We ran vdW-DF-cx on CsAlSeS (Ama2, #40) (remark: doubtful: it includes the strain energy of another functional's geometry) and found that its alloy formation enthalpy from the Ama2 parent compounds CsAlS2 and CsAlSe2 is -7.553 meV/atom.